Calculated properties

According to r²SCAN, YThN2 in R-3m has a formation energy of -1.82 eV per atom.

At the r²SCAN level, K2NiF4-type Ca2SiO4 shows a formation energy of -3.17 eV per atom. Experimentally, Ca2SiO4 (β, P21/c) has a formation enthalpy of -3.333 eV/atom (single crystal, 298 K).

At the r²SCAN level, tetragonal Mo2AcKO8 in I-4, no. 82 shows a formation energy of -2.67 eV per atom.

According to r2SCAN+rVV10, tetragonal BiAgBa in P4/nmm, no. 129 has a formation energy of -0.72 eV per atom.

At the GGA-PBE level, trigonal Sn2Ba in P-3m1, no. 164 shows a formation energy of -0.60 eV per atom.

At the r²SCAN level, orthorhombic Ni3Sc2 in Immm, no. 71 shows a formation energy of -0.42 eV per atom.

At the r²SCAN level, rhombohedral TiPbF6 in R-3, no. 148 shows a formation energy of -3.29 eV per atom.

At the r²SCAN level, tetragonal Cu2NbSi2 in I4/mmm, no. 139 shows a formation energy of -0.17 eV per atom.

According to r²SCAN, tetragonal Cu2ThGeSi in I4mm, no. 107 has a formation energy of -0.56 eV per atom.

According to r2SCAN+rVV10, orthorhombic Ga2BaSiTe6 in I222, no. 23 has a formation energy of -0.63 eV per atom.

At the r²SCAN level, hexagonal PdMgDy in P-62m, no. 189 shows a formation energy of -0.70 eV per atom.

According to rev-vdW-DF2, rhombohedral TiGeO3 in R-3, no. 148 has a formation energy of -2.42 eV per atom.

According to r2SCAN+rVV10, half-Heusler SnPdHf has a formation energy of -0.79 eV per atom.

According to r²SCAN, Ru2TiSi in Fm-3m has a formation energy of -0.97 eV per atom.

At the rev-vdW-DF2 level, SmSI-type HfNCl shows a formation energy of -2.02 eV per atom.

At the HSE06+D3 level, Cu2Al2SeS3 in C2 shows a formation energy of -0.91 eV per atom.